Calculated properties

## bare GaAs(110), surface Ga atom (bonded to 3 As, and to F of the adsorbate; 0.3 Å below the adsorbate-free surface's top heavy atom; one of 4 alike) beside reacted SF6 (split into F3S (with no bond to the surface) and 3 × F (on Ga)), coverage 0.74 per nm²
r²SCAN ΔSCF on r²SCAN+rVV10 geometries results
remark: its lab check passed, but had no case like this; other products may be lower
core-level Ga 2p3/2 binding-energy shift (relative to the substrate's own line): 0.38 eV
initial-state part of the Ga 2p3/2 shift (relative to the substrate's own line): -0.08 eV
final-state (screening) part of the Ga 2p3/2 shift (relative to the substrate's own line): 0.46 eV

## O/Cu(111) at a coverage of 4.6 atoms/nm², recoil ejection of O from the surface, kick along the outward normal to the O atom, which has 3 O-Cu bonds to the surface and is outermost, 0.66 nm² cell at 0 K
r²SCAN molecular dynamics results
remark: this method missed its lab check on differences between elements' cohesive energies; from the kinematics of one elastic head-on hit from behind, so not a sputtering threshold
minimum He ion energy to give the threshold recoil: 7.80 eV
minimum Ne ion energy to give the threshold recoil: 5.06 eV
minimum Ar ion energy to give the threshold recoil: 6.12 eV
minimum Kr ion energy to give the threshold recoil: 9.28 eV
minimum Xe ion energy to give the threshold recoil: 12.9 eV
minimum electron energy to give the threshold recoil: 35.2 keV

## amorphous indium gallium zinc oxide with an atomic ratio of In:Ga:Zn = 2:3:1, Ga atom (bonded to 5 O; to 4 O without the defect; 2.72 Å from the defect) at interstitial H (charge +1; as a hydroxyl; nearest metals Ga at 2.4 Å, Ga at 2.7 Å, Ga at 2.7 Å, Ga at 3.4 Å and In at 3.5 Å)
HSE06 on r²SCAN geometries results
remark: such values missed their lab check; a learned potential made the glass
quadrupole coupling C_Q of ⁷¹Ga: 25.1 MHz

## reactant complex of the gas-phase oxidative addition Cu(acac) + HI → CuH(acac)I, singlet; acac: acetylacetonate
ωB97M-V//ωB97X-D3(BJ) results
remark: not checked against measurements
enthalpy at 298 K relative to the separated reactants: -64.0 kJ/mol

## pentamolybdenum trisilicide [#140], W5Si3-type structure, in tension along [110], other stresses relaxed
DFT (PBEsol) results
true tensile stress (at 1% tensile strain): 3.64 GPa
true tensile stress (at 2.5% tensile strain): 8.56 GPa
true tensile stress (at 5% tensile strain): 15.3 GPa
true tensile stress (at 7.5% tensile strain): 20.4 GPa
true tensile stress (at 10% tensile strain): 24.1 GPa

## BN [F-43m], recoiling N atom, bonded to 4 B, 184-atom cell at 0 K, kicked along [0.75 0.4 1], 54° from pointing at a bonded neighbour, on a line that passes 0.9 Å from the N atom 2.4 Å ahead, one trajectory after a recoil of 32.6 eV
r²SCAN molecular dynamics results
time of the highest potential energy: 31.6 fs
distance of the struck atom from its site (at the highest potential energy): 2.77 Å
closest B-B approach in the cell: 2.10 Å
closest B-N approach in the cell: 1.17 Å
closest N-N approach in the cell: 1.23 Å

## bare β-Si3N4(0001), O atom (in C3H7O; bonded to C, and to Si of the surface) of reacted iPrOH (split into C3H7O (on Si) and H (on N)), coverage 0.67 per nm²
r²SCAN ΔSCF on r²SCAN+rVV10 geometries results
remark: its lab check passed, but had no case like this; the surface is metastable, as it has a lower form; other products may be lower
core-level O 1s binding energy (from the vacuum level of the adsorbate-free surface, calibrated to one measured line): 536.97 eV

## substitutional Ir (Si site, 4.2 Å deep) in Si-terminated RhSi(011) (MnP prototype), axes b < a < c
r²SCAN+rVV10 on rescaled rev-vdW-DF2 geometries results
remark: the same calculation in rev-vdW-DF2 missed its lab check on pure metals
substitution energy (Ir taken from solid Ir, Si returned to solid Si): 3.96 eV

## cubic diamond (carbon), substitutional Ni impurity (NiC), charge 0, spin 1, about C3v symmetry, nucleus: Ni with 4 C at 1.76 to 1.77 Å, part of the defect and with the most spin
DD-PBE0 on HSE06 geometries results
remark: transition-metal guests' couplings missed their lab check; the orbital term is left out, and may be large
axial ⁶¹Ni hyperfine coupling b (A∥ = a + 2b): 40.3 MHz

## amorphous ternary oxide containing gallium and zinc in a mole ratio of 1 to 5, O atom (bonded to 2 Ga and 1 Zn; 3.31 Å from the defect) at an O vacancy (charge 0; the missing O was bonded to 1 Ga and 3 Zn; nearest metals Ga at 1.6 Å, Zn at 1.7 Å, Zn at 2.6 Å, Zn at 2.8 Å and Ga at 3.2 Å)
HSE06 on r²SCAN geometries results
remark: such values missed their lab check; a learned potential made the glass; the sign means little, as η is near 1
quadrupole coupling C_Q of ¹⁷O: -5.13 MHz

## nickel monosilicide [#62], Zr randomly substituted for Si, 12.0 per 100 lattice sites, or 24% of the Si sites
LDA on PBEsol geometries results
remark: the lattice partly rebuilt itself on relaxing; a cell changed shape, which a film might not allow; not fully relaxed
density of states at the Fermi level: 0.46 states/(eV atom)

## thermal ALD of CuAl2 on Al/Cu-terminated θ-CuAl2(101) from Cu(acac)2, then Al(C2H5)3, doses: 10 Pa for 2 s then 100 Pa for 10 s, with 5 s purges, acac: acetylacetonate
a mean-field microkinetic model on r²SCAN+rVV10//rev-vdW-DF2 (worse than guessing on published processes) results
remark: this model missed its lab check; growth from the precursor alone may be false; the precursor already loosens a ligand as it lands; the model has no sink for the precursor's carbon, so any that stays limits growth; saturation is unsure, as dense layers rebuild the surface; no growth of CuAl2, with solid C favoured; that may be false, as this functional puts deposition too far uphill
net Al growth per cycle (200 °C): 0.00 atoms/nm²
net Cu growth per cycle (200 °C): 0.00 atoms/nm²
net Al growth per cycle (300 °C): 0.00 atoms/nm²
net Cu growth per cycle (300 °C): 0.00 atoms/nm²
net Al growth per cycle (400 °C): 0.00 atoms/nm²
net Cu growth per cycle (400 °C): 0.00 atoms/nm²

## YAl3N4 [#8], O in an interstitial position (O(i)), an ordered alloy
r2SCAN meta-GGA results
Bader charge of the O atom (defect charge +2): -1.63 e

## clean Si(100)-p(2×2) asymmetric-dimer surface after addition of 10.2 Cl/nm², one impact of a neutral 15 eV Ar atom, incident along the normal, on a line that passes 1.55 Å from Cl 0.7 Å below the top and 1.81 Å from Cl 1.9 Å below the top, slab at 0 K
r²SCAN molecular dynamics results
remark: the total energy wasn't well conserved; one trajectory, not a mean
greatest recoil energy of any of the slab's Si atoms: 0.88 eV
greatest recoil energy of any of the slab's Cl atoms: 3.47 eV

## reaction Ta(HN(CH3)2)(N(CH3)2)2(NH)* → Ta(N(CH3)2)2(NH)* + HN(CH3)2* on N-terminated ε-TaN(10-11)
rev-vdW-DF2 results
remark: this method missed its lab check
activation barrier from the adsorbed reactant: 0.42 eV

## amorphous InGaZnO4 of low density (5.53 g/cm³), O atom (of a hydroxyl; neighbours Zn at 2.03 Å (which has 4 O), Zn at 2.05 Å (4 O), In at 2.47 Å (6 O); H at 0.968 Å; 0.97 Å from the defect) at interstitial H (charge +1; as a hydroxyl; nearest metals Zn at 2.5 Å, Zn at 2.5 Å, In at 2.8 Å, Zn at 3.4 Å and In at 3.5 Å), 1 eV broadening, energy scale calibrated to ZnO's measured peak
LAK with a full core hole on r²SCAN geometries results
remark: such values missed their lab check; a learned potential made the glass
onset of the O K-edge absorption (where the cross-section reaches 0.25 Mb): 532.57 eV
centroid of the O K-edge absorption (over 528 to 548 eV): 538.78 eV
peak energy of the O K-edge absorption (1st of 3 peaks): 535.2 eV
peak energy of the O K-edge absorption (2nd of 3 peaks): 539.0 eV
peak energy of the O K-edge absorption (3rd of 3 peaks): 545.3 eV